Computed values

We ran HSE06@PBE on monoclinic indium hafnium oxide (In$_{2}$Hf$_{2}$O$_{7}$) in C2/m, #12 and found that its theoretical smallest direct gap is 4.253 eV.
When the (100) surface of rutile GeO2 in P42/mnm (13.3 Å film) is calculated with HSE06@PBE, the theoretical smallest direct gap is 3.730 eV. When bulk GeO2 (rutile, P42/mnm) is measured, the band gap is 4.68 eV.